Computed values

## MnPtRhTa [I4̄m2]
optB88-vdW results
calculated band gap: 0.00 eV

## Pb4SSe2Te [P4/mmm], +1% biaxial strain in the (001) plane, other dimensions held
HLE17 results
calculated band gap: 0.92 eV

## SnAuNi₃Ag [R3m]
PBEsol+DMFT results
calculated band gap: 0.00 eV

## ZnY₅ [P4/mmm]
HISS results
calculated band gap: 0.00 eV

## AgAuAl2O4 [P-6m2], +3% uniaxial strain along [0001]
ωB97X results
calculated band gap: 6.16 eV

## half-Heusler PtTiGe
HSE06 results
calculated band gap: 1.66 eV

## L11 PtCu [R-3m], +3% biaxial strain in the (11-20) plane
GGA-PBEsol results
calculated band gap: 0.00 eV

## SnInAu₂ [R3m]
HSE06 results
calculated band gap: 0.00 eV

## B1 MgSe, -3% uniaxial strain along [111]
HSE06 results
calculated band gap: 2.43 eV
measured: unstrained MgSe (zinc blende, F-43m): band gap 4.05 eV (300 K)

## AlMgNS [P4/mmm]
r²SCAN results
calculated band gap: 0.76 eV

## ordered MoSe₀.₂₅Te₁.₇₅ [Cm]
GW (G₀W₀@HSE06) results
calculated band gap: 1.24 eV

## SrNi2Si2 [I4/mmm]
rSCAN results
calculated band gap: 0.00 eV